First-principles data

Calculations on HfCl4 adsorbed on a full inhibitor layer of pinacolborane (bound by HBpin → BC6H12O2* + ½ H2; 2.7 per nm²), less one molecule per cell, on bare (111) face of copper (slab cell with a surface area of 1.48 nm²) with rev-vdW-DF2//r2SCAN+rVV10 (remark: not checked against measurements; the inhibitors move aside, over an unknown barrier) yield an adsorption energy for molecular (undissociated) adsorption, negative if favorable of -1.10 eV.